Crystal & Case & Method & Remark & 0 K bond dissociation energy [eV] \\
\hline
dissociation of gaseous MnI into Mn and I atoms & - & CCSD(T)//ωB97X-D3(BJ) & not checked against measurements; includes a large, rough spin-orbit shift & 2.15 \\
gas-phase dissociation AlMe(OH)2 → Al(OH)2 + CH3 & - & PBE0-D3(BJ)//ωB97X-D3(BJ) & not checked against measurements & 3.45 \\
the gas-phase dissociation Ni(CO)2(NMe3) → Ni(CO)(NMe3) + CO & - & ωB97M-V//ωB97X-D3(BJ) & not checked against measurements & 1.06 \\
CBrI3 → CBrI2 + I (gas phase) & - & CCSD(T)//ωB97X-D3(BJ) & not checked against measurements & 1.58 \\
CH2Cl → CHCl + H (gas phase) & - & r²SCAN-D4//ωB97X-D3(BJ) & not checked against measurements; a ground state's spin is unsure & 4.41 \\
HfF2 → HfF + F (gas phase) & - & PBE0-D3(BJ)//ωB97X-D3(BJ) & not checked against measurements; the spin-orbit correction may lower a closed shell slightly too much & 6.58 \\
the gas-phase dissociation FeCpMe(CO) → FeCpMe + CO & - & PBE0-D3(BJ)//ωB97X-D3(BJ) & not checked against measurements; a structure keeps a stray imaginary mode & 0.72 \\
the gas-phase dissociation SiI(NMe2) → SiI + NMe2 & - & r²SCAN-D4//ωB97X-D3(BJ) & not checked against measurements & 3.66 \\
gas-phase dissociation Hdmap → (CH3)2NCH2C(CH3)OH + H & parent molecule: 1-dimethylamino-2-propanol & ωB97M-V//ωB97X-D3(BJ) & not checked against measurements & 3.87 \\
dissociation of gaseous FeS into Fe and S atoms & - & B2GP-PLYP-D3(BJ)//ωB97X-D3(BJ) & not checked against measurements & 2.85 \\
the gas-phase dissociation MgEt(OH) → Mg(OH) + C2H5 & - & PBE0-D3(BJ)//ωB97X-D3(BJ) & not checked against measurements & 2.25 \\
gas-phase dissociation AlMe(hfac) → Al(hfac) + CH3 & hfac: hexafluoroacetylacetonato & r²SCAN-D4//ωB97X-D3(BJ) & not checked against measurements & 3.11 \\
removal of O2CH from gaseous Rh(O2CH)3 to leave Rh(O2CH)2 & - & PBE0-D3(BJ)//ωB97X-D3(BJ) & not checked against measurements & 2.84 \\
removal of PH3 from gaseous NiCl2(PH3) to leave NiCl2 & - & ωB97M-V//ωB97X-D3(BJ) & not checked against measurements & 0.76 \\
gas-phase dissociation ZnPh2 → ZnPh + Ph & - & PBE0-D3(BJ)//ωB97X-D3(BJ) & not checked against measurements & 3.41 \\
gas-phase dissociation CH2SiMe3 → SiMe3 + CH2 & parent molecule: trimethylsilylmethyl radical & CCSD(T)//ωB97X-D3(BJ) & not checked against measurements & 4.34 \\
the gas-phase dissociation SiEtF → SiEt + F & - & B2GP-PLYP-D3(BJ)//ωB97X-D3(BJ) & not checked against measurements & 6.25 \\
gas-phase dissociation TiMeCl → TiCl + CH3 & - & CCSD(T)//ωB97X-D3(BJ) & not checked against measurements & 2.84 \\
the gas-phase dissociation GeCl4(py) → GeCl3(py) + Cl & py: pyridine & ωB97M-V//ωB97X-D3(BJ) & not checked against measurements & 3.32 \\
NH2Br → NHBr + H (gas phase) & - & ωB97M-V//ωB97X-D3(BJ) & not checked against measurements & 3.97 \\
gas-phase dissociation InMe(CF3) → In(CF3) + CH3 & - & CCSD(T)//ωB97X-D3(BJ) & not checked against measurements & 0.87 \\
the gas-phase dissociation NbCl4(SMe) → NbCl3(SMe) + Cl & - & B2GP-PLYP-D3(BJ)//ωB97X-D3(BJ) & not checked against measurements & 3.06 \\
the gas-phase dissociation SnCl(OH)2 → SnCl(OH) + OH & - & PBE0-D3(BJ)//ωB97X-D3(BJ) & not checked against measurements & 1.76 \\
gas-phase dissociation GaCl2(StBu) → GaCl(StBu) + Cl & - & PBE0-D3(BJ)//ωB97X-D3(BJ) & not checked against measurements & 4.15 \\
MnOBr → MnO + Br (gas phase) & - & r²SCAN-D4//ωB97X-D3(BJ) & not checked against measurements & 2.95 \\
gas-phase dissociation GaHMeCl → GaHMe + Cl & - & CCSD(T)//ωB97X-D3(BJ) & not checked against measurements & 4.66 \\
RuI(CO) → Ru(CO) + I (gas phase) & - & PBE0-D3(BJ)//ωB97X-D3(BJ) & not checked against measurements; includes a large, rough spin-orbit shift; a ground state's spin is unsure & 2.51 \\
the gas-phase dissociation TaO(OH)3 → Ta(OH)3 + O & - & B2GP-PLYP-D3(BJ)//ωB97X-D3(BJ) & not checked against measurements & 8.16 \\
gas-phase dissociation GeF4(NHMe2) → GeF4 + HNMe2 & - & ωB97M-V//ωB97X-D3(BJ) & not checked against measurements & 0.99 \\
gas-phase dissociation SnMe2(NH2)2 → SnMe2(NH2) + NH2 & - & B2GP-PLYP-D3(BJ)//ωB97X-D3(BJ) & not checked against measurements & 3.18 \\
the gas-phase dissociation SeBr2 → SeBr + Br & - & CCSD(T)//ωB97X-D3(BJ) & not checked against measurements & 1.94 \\
gas-phase dissociation AlMe(SiMe3) → AlMe + SiMe3 & - & ωB97M-V//ωB97X-D3(BJ) & not checked against measurements & 1.29 \\